Simulation summary

Crystal & Space group & System & Functional & Theoretical band gap [eV] \\
\hline
rhombohedral CsAcTeSe & R3m & uniaxially strained by +0.5% along [11-20] & r2SCAN meta-GGA & 2.39 \\